- hexagonal La2O3 in P-3m1, Al on La's site next to F on O's site, charge +1, at a 6-fold site of O, Cs symmetry, local vibrational mode: the 4th highest of 4, mainly a stretch of O-Al: r2SCAN (remark: its lab check passed, but had no case like this) harmonic wavenumber 610 cm-1
- one C atom + pristine 1L-WS₂ (1H phase, no substrate), at a site where it displaces an atom of the sheet: r2SCAN+rVV10 (remark: bonds of the sheet break open) distance from the sheet's mid-plane 1.21 Å, lateral distance from the defect's centre 1.84 Å, shortest distance from the guest C to the sheet's S 1.63 Å, shortest distance from the guest C to the sheet's W 2.18 Å
- a-InGaO (In:Ga = 3:1), O atom (bonded to 5 In; to 4 In without the defect; 2.71 Å from the defect) at interstitial H (charge -1; as H on metal; nearest metals In at 1.8 Å, In at 1.9 Å, In at 2.9 Å, In at 3.2 Å and In at 3.3 Å): r2SCAN (remark: such values missed their lab check; a learned potential made the glass; usually not the lowest form at this charge) quadrupole coupling C_Q of ¹⁷O -2.03 MHz, field-gradient asymmetry η 0.45
- an O vacancy near the interface of orthorhombic HfO2(100) on amorphous SiO2, 4.4 Å into the amorphous SiO2 from interface 1, at a site bonded to 2 Si: HSE06 (remark: one site in one model; a metastable level; not converged with the cell's size; this method missed its lab check; includes rebonding) vertical level above valence band of orthorhombic HfO2 (charge +1 to +2) 1.40 eV, relaxation energy after the vertical transition (charge +1 to +2) 2.86 eV, mass-weighted displacement ΔQ between the charge states (+2/+1) 10.8 amu^½ Å
- the reaction Sc(CH3NCH2)* → Sc* + CH3NCH2* on Sc/Si-terminated ScSi(010) (axes c < a < b): harmonic transition-state theory on optB88-vdW//rev-vdW-DF2 (remark: the same calculation in rev-vdW-DF2 missed its lab check on barriers) log10 of the forward rate constant in s⁻¹ (200 °C) -5.4, log10 of the forward rate constant in s⁻¹ (300 °C) -2.1, log10 of the forward rate constant in s⁻¹ (400 °C) 0.2, log10 of the backward rate constant in s⁻¹ (300 °C, per site at unit coverages) 10.8
- the reaction CCCHO* → CCCO* + H* on Rh(100): rev-vdW-DF2 (remark: not checked against measurements) reaction energy (each species adsorbed separately) 0.11 eV
- zinc-blende InP in F-43m, C on P's site next to a vacancy of P, charge 0, C1 symmetry, atom: the defect's C, with 4 In as neighbours: r2SCAN on-site force constant (stiffest axis, with all other atoms held) 13.4 eV/Å², on-site force constant (middle axis, with all other atoms held) 11.8 eV/Å², on-site force constant (softest axis, with all other atoms held) 9.63 eV/Å²
- O interstitial near the HfO₂–Ge(001) interface, 1.1 Å into the Ge from interface 1, the upper (001) face of Ge against HfO2, bonded to 2 Ge at charge +2, bonded to 1 Ge + 1 Hf at charge -2: HISS (remark: one site in one model; a metastable level in HSE06; includes a wider rearrangement of the stack; not converged with the cell's size; the same calculation in HSE06 missed its lab check) transition level above valence band of Ge (+2/+1) 0.89 eV, transition level above valence band of Ge (+1/0) 0.33 eV
- amorphous In-Ga-Zn oxide (In:Ga:Zn = 3:1:1), In atom (with a share of the trapped electrons; neighbours O at 2.03, 2.26 and 2.30 Å; nearest metal Ga at 2.66 Å; 1.45 Å from the defect) at an O vacancy (charge 0; the missing O was bonded to 2 In and 1 Ga; nearest metals In at 1.4 Å, Ga at 1.8 Å, In at 2.9 Å, In at 3.3 Å and Zn at 3.5 Å): LAK on r2SCAN geometries (remark: such values missed their lab check, which had only other elements; a learned potential made the glass; includes a lasting rearrangement of the glass) quadrupole coupling C_Q of ¹¹⁵In -525 MHz, field-gradient asymmetry η 0.42
- (2×1) Ge(100) dimer surface with SH–dimer–H units, SH consistently on the same side of the row, recoil ejection of GeH from the surface, outward momentum normal to the surface imparted to the entire GeH moiety, attached via 3 Ge–Ge bonds with its Ge lying 2.34 Å beneath the topmost atom, 1.28 nm² simulation cell, 0 K: r2SCAN+rVV10 on r2SCAN geometries (remark: the same calculation in r2SCAN missed its lab check on differences between elements' cohesive energies) frozen-atom removal energy (to take neutral GeH far away with every atom frozen) 5.81 eV
- bixbyite In₂O₃, nitrogen atom occupying an oxygen lattice site, charge +2, spin 1/2, about C1 symmetry, nucleus: O with 4 In at 2.16 to 2.23 Å, 2.71 Å from the atom with the most spin: HSE06 net p spin on the atom (in its PAW sphere) 0.038 electrons
- H solute atom at the [11̄0]-axis Σ11 symmetric tilt CSL boundary on the (113) plane of fcc Au, 1 solute atom per 0.71 nm²: PBEsol (remark: only its sign in r2SCAN was checked against measurements) Rice-Wang change in the work of separation per solute atom (negative if embrittling) (solute at its most stable site on either fracture surface) -0.72 eV
- interstitial O near the a-ZrO₂/a-Al₂O₃ interface, a-Al₂O₃ side, 4.9 Å from interface 1, nearest neighbors 2 Al and 1 O (q = +2), 4 Al (q = -2): r2SCAN (remark: one site in one model; includes a wider rearrangement of the stack; the same calculation in HSE06 missed its lab check) transition level above valence band of amorphous ZrO2 (0/-2) 1.18 eV
- Ge(001) surface with a 2×1 surface unit cell and H termination, reaction GeCl2(g) + H* → GeHCl2* (insertion in a surface bond) at a surface Sn atom next to Ge, periodic surface cell, 2.56 nm²: RPBE//r2SCAN+rVV10 (remark: not checked against measurements) activation barrier (from the adsorbed state) 0.78 eV, transition-state energy (relative to the separated reactants) 0.88 eV, reverse barrier 1.26 eV, overall barrier (largest rise from any state to a later one) 0.88 eV
- amorphous In-Zn oxide (In:Zn = 2:1), 9 O atoms (those within 4 Å of the defect) at interstitial H (charge -1; as H on metal; nearest metals Zn at 1.9 Å, In at 2.0 Å, Zn at 2.1 Å, Zn at 2.8 Å and In at 3.3 Å): r2SCAN (remark: not checked against measurements; a learned potential made the glass; usually not the lowest form at this charge; without the cell's charged background, about 0.2 eV higher per unit of positive charge) mean initial-state O 1s binding-energy shift (relative to the same atoms without the defect) -0.19 eV
- Ni(dmap)2 adsorbed on Ni/Si-terminated NiSi(111) precovered with 10.4 O per nm², 1.54 nm² cell, dmap: 1-dimethylamino-2-propoxide: optB88-vdW//rev-vdW-DF2 (remark: the same calculation in rev-vdW-DF2 missed its lab check on clean surfaces; the surface itself rearranges; the layer rearranges into a lower form than its reference; an adsorbed state may be short-lived; the layer has a lower arrangement that the search missed; may include a further rebuilding of the surface; the clean surface was searched harder than the layer; it binds differently on the clean surface) change in adsorption energy from the clean surface (positive if weaker) 1.21 eV
- gas-phase ligand exchange ScCl3 + Si(CH3)3(N(CH3)2) → Sc(N(CH3)2)Cl2 + SiCl(CH3)3: PBE0-D3(BJ)//ωB97X-D3(BJ) (remark: not checked against measurements; the saddle lies below the separated products) activation enthalpy at 298 K (from separated reactants, singlet path) 1.7 kJ/mol
- Ir in Fm3̄m, cubic, [11̄2] step on the (110) surface, stepped (11 9 1̄) face without reconstruction, monolayer steps, 11.1 Å terrace width, mean of the 11-coordinate Ir atoms counting bonds up to 3.25 Å: PBEsol outward displacement from the bulk site (normal to the vicinal surface) 0.05 Å, mean change in its bond lengths from the bulk -0.4 %, centre of its occupied d states (relative to the Fermi level) -3.72 eV
- Ir(111)/w-Al₀.₆₇Sc₀.₃₃N(0001)/Ir(111) capacitor in short circuit, 8 cation planes thick, ordered alloy with zigzag chains of the rarer cation, fcc Ir strained to fit the film, abrupt single-domain model, polarized from bottom to top, with one N moved from the film's outermost layer into the electrode at the top interface, one per 55 Å², neutral cell, planes counted from the interface that the polarization points away from: r2SCAN+rVV10 (remark: not checked against measurements) density of states at the Fermi level in cation plane 1 0.042 per eV per cation, density of states at the Fermi level in cation plane 2 0.0030 per eV per cation, density of states at the Fermi level in cation plane 3 0.00060 per eV per cation, density of states at the Fermi level in cation plane 4 9e-05 per eV per cation, density of states at the Fermi level in cation plane 5 0.00018 per eV per cation, density of states at the Fermi level in cation plane 6 0.00080 per eV per cation
- HfZrO4 in Pc, Ti on Hf's site, net spin 1 μB at charge -1 and 2 μB at charge -2: r2SCAN (remark: such barriers missed their lab check, and real ones can be far lower) classical capture barrier from the configuration-coordinate curves (electron capture at charge -1) 0.06 eV
- reaction HI* → H* + I* on Ru(0001) precovered with 1.3 dmpd per nm², 1.59 nm² cell, dmpd: 2,4-dimethylpentadienyl: r2SCAN+rVV10//rev-vdW-DF2 (remark: not checked against measurements; an adsorbed state may be short-lived) reaction energy (each species adsorbed separately) -2.47 eV
- monoclinic HfO2 in P21/c, F on O's site next to Lu on Hf's site, on the O site with 3 Hf neighbours at a mean 2.08 Å, net spin 0 μB at charge 0 and 1 μB at charge -1: HSE06 (remark: depends on the cell's size) mass-weighted displacement ΔQ between the charge states (0/-1) 2.33 amu^½ Å, largest displacement of an atom between the charge states (0/-1) 0.19 Å
- AuAl₂ in Fm3̄m, cubic, osmium diffusion via vacancies, on the Al sublattice, in a pair with one Al vacancy: PBEsol on r2SCAN geometries (remark: not checked against measurements; activation energies built on it missed their lab check) migration barrier (in all three dimensions) 2.53 eV, top of the highest hop in which the guest moves (above the lowest guest-vacancy pair) 2.53 eV
- α-quartz SiO₂ in P3₂21, trigonal, boron–sulfur complex (B(Si)–S(O)), charge +2, spin 1/2, about C1 symmetry, nucleus: S with 1 O at 1.58 Å and 1 Si at 2.36 Å, part of the defect and with the most spin: r2SCAN on HSE06 geometries net spin on the atom (in its Voronoi cell) 0.702 electrons
- rearranged form of bare C54-TiSi2(001), after adsorbing 7.7 N per nm², reaction NH3(g) → N(surface) + 3/2 H2(g), 1.57 nm² cell: rev-vdW-DF2//r2SCAN+rVV10 (remark: not checked against measurements; a rebuilt layer, which a real surface needn't reach) mean reaction energy (from zero up to this coverage) -0.62 eV
- the aqueous cleavage of the Si-O bond of Si(OH)2F-OH by HO2⁻ (keeping its O-O bond), 3 further explicit waters, etchant at 1 mol/L, associative path: PBE0-D3(BJ)/SMD//B3LYP-D4 (remark: this method missed its lab check; the change with temperature is unreliable) log10 of the Eyring rate per bond in s⁻¹ (80 °C, 1 mol/L of etchant) 3.8
- amorphous indium gallium zinc oxide with an atomic ratio of In:Ga:Zn = 3:2:1, O atom (bonded to 1 In, 1 Ga and 1 Zn; 3.46 Å from the defect) at an O vacancy (charge +2; the missing O was bonded to 1 In, 2 Ga and 1 Zn; nearest metals In at 2.3 Å, Ga at 2.3 Å, Ga at 2.4 Å, Zn at 2.9 Å and Ga at 3.0 Å): r2SCAN (remark: not checked against measurements; a learned potential made the glass; without the cell's charged background, about 0.2 eV higher per unit of positive charge; with the core hole its sign may differ) initial-state O 1s binding-energy shift (relative to its element's mean in the defect-free film) -0.17 eV, initial-state O 1s binding-energy shift (relative to the same atom without the defect) 0.20 eV
- clean TiN(100) surface, ordered monolayer of the sulfonic acid C4H10O3S (R-SO3H → RSO3* + ½ H2, R = butyl), 3.2 molecules per square nanometre, with 2 in the computational cell: optB88-vdW on rev-vdW-DF2 geometries (remark: not checked against measurements; noisy by about 0.05 eV) work function of the uncoated surface 3.19 eV
- zinc-blende GaP in F-43m, Si on Ga's site next to a vacancy of Ga, in its lowest form at each charge: r2SCAN (remark: not checked against measurements) lowest principal value of the elastic dipole (positive if it expands the crystal) (charge -2, Fermi level at the valence band top) -9.8 eV, middle principal value of the elastic dipole (positive if it expands the crystal) (charge -2, Fermi level at the valence band top) -9.2 eV, highest principal value of the elastic dipole (positive if it expands the crystal) (charge -2, Fermi level at the valence band top) -8.0 eV
- a-GaZnO (Ga:Zn = 2:1), O atom (of a hydroxyl; neighbours Ga at 1.93 Å (which has 5 O), Zn at 2.08 Å (5 O), Zn at 2.16 Å (5 O); H at 0.973 Å; 0.97 Å from the defect) at interstitial H (charge +1; as a hydroxyl; nearest metals Zn at 2.4 Å, Ga at 2.4 Å, Ga at 2.5 Å, Zn at 2.6 Å and Ga at 2.7 Å): r2SCAN (remark: such values missed their lab check; a learned potential made the glass) quadrupole coupling C_Q of ¹⁷O -5.17 MHz, field-gradient asymmetry η 0.85
- Zr(NMe2)4 adsorbed on bare β-Si3N4(0001), molecularly adsorbed at 0.67 per nm²: r2SCAN+rVV10 (remark: not checked against measurements; partly dissociated, with a bond stretched by over 18%; the surface is metastable, as it has a lower form) adsorption energy (negative if bound) -8.83 eV
- dimer-reconstructed Si₀.₅Ge₀.₅(100) bearing OH on Si and H on Ge in all dimers, in an alternating left-right pattern along the row, surface Ge atom (bonded to O, Ge and 2 Si; 2.8 Å below the adsorbate-free surface's top heavy atom) beside reacted F2 (split into 2 × F (on Si)), surface concentration Γ = 0.82 nm⁻²: r2SCAN ΔSCF on r2SCAN+rVV10 geometries (remark: one random arrangement of the alloy; a 3p hole stands in for the 3d one; other products may be lower) core-level Ge 3d5/2 binding energy (from the vacuum level of the adsorbate-free surface, calibrated to one measured line) 34.07 eV, core-level Ge 3d5/2 binding-energy shift (relative to the substrate's own line) 0.76 eV, initial-state part of the Ge 3d5/2 shift (relative to the substrate's own line) 0.51 eV, final-state (screening) part of the Ge 3d5/2 shift (relative to the substrate's own line) 0.25 eV